* cyclo-[CCHCHCHCH] on Al-terminated RuAl(100): rev-vdW-DF2 shortest bond from adsorbate C to surface Al 2.02 Å, longest C-C bond length within the adsorbate 1.44 Å, longest C-H bond length within the adsorbate 1.10 Å
* a-Al2O3 (7.2 OH/nm²), reaction O-H* + Si3H8 → O-SiH(SiH3)2* + H2, 1.11 nm² slab cell, gas phase at 10 Pa: transition-state theory on r2SCAN+rVV10 (remark: not checked against measurements; one patch of a glass that a learned potential made; other bonds change too; the slab has a lower form) Arrhenius activation energy of desorption of the gaseous product (250 °C) 0.03 eV, log10 of the prefactor of desorption of the gaseous product in s⁻¹ (250 °C) 13.3, log10 of the rate constant of desorption of the gaseous product in s⁻¹ (250 °C) 13.0
* aqueous oxidation of the Si-Si bond of SiH2(OH)-SiH2CH3 (a cluster model of carbon-doped silicon) by H2O2, stepwise oxidation mechanism, 3 additional explicit waters, etchant concentration 1 mol/L: r2SCAN-D4/SMD//B3LYP-D4 (remark: this method missed its lab check) Gibbs energy of the reactant complex relative to the separated reactants (25 °C) 19.0 kJ/mol, Gibbs energy of the first transition state relative to the separated reactants (Si-O forms and 2 H transfers, 25 °C) 65.7 kJ/mol, Gibbs energy of the intermediate relative to the separated reactants (adduct, 25 °C) 67.9 kJ/mol, Gibbs energy of the second transition state relative to the separated reactants (Si-O forms, Si-Si breaks, O-O breaks and H transfer, 25 °C) 63.5 kJ/mol, Gibbs energy of the product complex relative to the separated reactants (25 °C) -523.2 kJ/mol
* bare Mo(110) surface, reaction MoO2Cl2 → MoO2Cl* + Cl* at a full inhibitor layer of trimethylamine (bound by NMe3 → C3H8N* + ½ H2; 3.3 per nm²), less one molecule per cell,, 1.54 nm² supercell: optB88-vdW//r2SCAN+rVV10 (remark: not checked against measurements; its electronic state is in doubt) reaction energy (from the separated reactants to the adsorbed products) -4.56 eV
* interstitial H near the interfaces of SiO2 on 4H-SiC(0001) and (000-1), 4.1 Å into the amorphous SiO2 from interface 2, the C face, (000-1), of 4H-SiC against SiO2, bonded to 1 O at charge +1, bonded to 1 Si at charge -1: TASK (remark: one site in one model; a metastable level in HSE06; the same calculation in HSE06 missed its lab check) transition level above valence band of 4H-SiC (+1/0) 2.54 eV, transition level above valence band of 4H-SiC (0/-1) 1.87 eV
* isolated Co⁰–Y⁰ atom pair, lowest-energy electronic solution found, vs. two non-interacting atoms: scalar-relativistic LDA (remark: not checked against measurements) interaction energy (0.6 Å apart) 943.8 eV, interaction energy (0.7 Å apart) 525.4 eV, interaction energy (0.8 Å apart) 288.7 eV, interaction energy (0.9 Å apart) 163.1 eV, interaction energy (1 Å apart) 93.95 eV, interaction energy (1.1 Å apart) 53.79 eV
* wz-AlN with a cation-site Sc concentration of 45.8%, fully relaxed, single Al26Sc22N48 SQS, single domain: HSE (remark: functionals disagree widely) piezoelectric constant e33 3.30 C/m²
* Sc2O3 model cluster Sc(OH)F(H2O)-OSc(OH)2(H2O) at the second transition state of its scandium–oxygen bond scission by H3PO4 in aqueous medium, 3 further explicit waters, etchant at 1 mol/L, a path on which the metal first binds the new group; at this point: H transfer: B3LYP-D4/C-PCM Sc-O distance (bond to the leaving group) 2.383 Å, magnitude of the imaginary frequency 840 cm-1
* orthorhombic disilicon dinitride oxide [Cmc2_1], Cl atom occupying an O lattice site, μi = μi(pure element) for every species: r2SCAN with HSE06 band edges (remark: not converged with the cell's size; not checked against measurements) formation energy with Fermi level in mid gap 4.89 eV, most stable charge with Fermi level in mid gap 1 e
* am-InGaZnO4, O atom (bonded to 2 Ga; to 2 Ga and 1 Zn without the defect; 1.84 Å from the defect) at interstitial H (charge +1; as a hydroxyl; nearest metals In at 2.5 Å, In at 2.7 Å, Ga at 2.7 Å, Ga at 2.9 Å and In at 3.1 Å): LAK on r2SCAN geometries (remark: such values missed their lab check; a learned potential made the glass) quadrupole coupling C_Q of ¹⁷O -5.84 MHz
* reaction [Ba(H2O)9]²⁺ + C3H2O4²⁻ ⇌ [Ba(C3H2O4)(H2O)6] + 3 H2O in aqueous solution, ligand, in any protonation state: malonate: ωB97M-V/SMD//B3LYP-D4 with no outer waters (remark: this method missed its lab check; the method's mean absolute error on like measurements is 8.1 log units) log10 of the binding constant at 25 °C 7.1, standard Gibbs energy of reaction at 25 °C -40.7 kJ/mol
* silicon, Ta interstitial, +1 charge state, spin-1, near-C_3v symmetry: DD-PBE0 on HSE06 geometries (remark: the ground state is unsure; sensitive to the k-mesh) net spin on all the Si atoms 1.40 electrons, net spin on all the Ta atoms 0.60 electrons